Computed values

r2SCAN run on an extra Cl atom in amorphous Ti35Al15N50, mean over cells, at the most stable site (remark: a most stable site has a host atom moved to another place, and a lower one may have been missed; a learned potential made the glass) finished: r_min from Cl to the host = 2.39 Å, number of nearest neighbours of Cl = 5.7